Within HSE06, silicon incorporated on the gallium sublattice in Ag$_{2}$GaAlO$_{4}$ (I$\bar{4}$) (on 1 of 4 sublattice sites) is found to have a computed widest gap near the Fermi level of 1.847 eV and a computed gap between filled and empty levels of 0.000 eV. A neutral Sc vacancy (site 2 of 2) in Sc2S (P63mc) (24-atom cell, Sc-rich) was studied in LDA (remark: doubtful: it includes the strain energy of another functional's geometry), where its formation energy equals 2.5 eV. A neutral sodium monovacancy in NaCrSe$_{2}$ (P$\bar{3}$m1) (36-atom simulation cell) was studied in LDA, where its net spin moment of the cell equals 26 μB and its largest spin moment on one atom equals 2.958 μB. Within N12, the (11$\bar{2}$0) surface plane of MgPbS$_{2}$ (R$\bar{3}$m) (5.8-Å-thick slab) is found to have an electron affinity of 3.6 eV. Sulfur incorporated on the tellurium sublattice (next to 4 Cd) in Cd$_{3}$HgTe$_{4}$ (Amm2) (on 1 of 16 sublattice sites) was studied in HSE06, where its computed widest gap near the Fermi level equals 1.010 eV and its computed gap between filled and empty levels equals 1.010 eV. When Cd0.75Hg0.25Te (alloy, F-43m) is measured, the optical gap is 1.15 eV (film, electrodeposited as x = 0.72, annealed at 300 C with Hg loss, optical absorption). The (110) surface plane of Sc$_{2}$PdCu (P4/mmm) (9.2-Å-thick slab) was studied in PBEsol, where its work function equals 3.5 eV. The (010) surface plane of BaAgBiSe$_{3}$ (P2$_{1}$/m) (6.4-Å-thick slab) was studied in HISS, where its computed band gap equals 1.8 eV. Within BEEF-vdW, Mn$_{4}$RhAu$_{3}$Sb$_{4}$ (P$\bar{4}$3m) is found to have a computed band gap of 0.0 eV. Mn$_{3}$FeZn$_{2}$Al$_{2}$ (Fmmm) was studied in PET-OMat-S (machine-learned potential), where its bulk modulus equals 116 GPa. Na$_{5}$SbO$_{5}$ (C2/m) was studied in AM05 (remark: doubtful: it includes the strain energy of another functional's geometry), where its formation energy equals -1.5 eV per atom. Within HSE06, Li$_{3}$Ag$_{2}$Cu (Amm2) is found to have a volume of 16 Å³ per atom. Within HLE16, Ba$_{3}$RhC$_{3}$N$_{3}$ (P6$_{3}$/m) (remark: doubtful) is found to have a computed widest gap near the Fermi level of 0.898 eV. Neutral antisite indium on the lanthanum sublattice in LaYInGa (P4mm) (32-atom simulation cell) was studied in r²SCAN+D3(BJ)-ATM+SOC, where its density of states within about 0.4 eV of the Fermi level equals 0.570 states/eV per atom. Within r2SCAN, tungsten incorporated on the hafnium sublattice (site 2 of 2) in Hf$_{4}$SnAsN$_{2}$ (P$\bar{6}$m2) (on 1 of 16 sublattice sites) is found to have a lattice constant a of 3.346 Å, a lattice constant c of 13.05 Å, a mean distance from the doped site to its 3 nearest neighbours of 2.238 Å and a change in volume per atom of -0.645 %. Within PET-MAD-S 1.6 (machine-learned potential), the (11$\bar{2}$0) surface plane of Bi$_{2}$SbTe (R$\bar{3}$m) (13.8-Å-thick slab) is found to have a surface energy of 0.3 J/m². Within HSE06, a neutral hafnium monovacancy in HfCr$_{2}$ (Fd$\bar{3}$m) (24-atom simulation cell) is found to have a density of states within about 0.4 eV of the Fermi level of 0.788 states/eV per atom.